LAK ΔSCF on r²SCAN geometries gives an O atom (of a hydroxyl; neighbours In at 2.15 Å (which has 6 O), In at 2.25 Å (6 O), In at 2.27 Å (6 O); H at 0.992 Å; 0.99 Å from the defect) at interstitial H (charge +1; as a hydroxyl; nearest metals In at 2.6 Å, In at 2.6 Å, In at 2.6 Å, In at 2.7 Å and In at 2.8 Å) in amorphous In2O3 (remark: a learned potential made the glass; without the cell's charged background, about 0.2 eV higher per unit of positive charge) a core-level O 1s binding-energy shift (relative to its element's mean in the defect-free film) of 2.08 eV.
hybrid DFT (HSE06) gives O_i point defect near the interface of a-HfO2 on a-SiO2 (3.4 Å inside a-HfO2 from interface 2, coordinated by 2 O (q = +2) or 4 Hf (q = -2)) (remark: one site in one model; a metastable level; this method missed its lab check) a transition level above valence band of amorphous HfO2 (0/-1) of 2.67 eV, a transition level below conduction band of amorphous HfO2 (0/-1) of 2.88 eV, a transition level above valence band of amorphous SiO2 (0/-1) of 3.20 eV and a transition level below conduction band of amorphous SiO2 (0/-1) of 4.28 eV.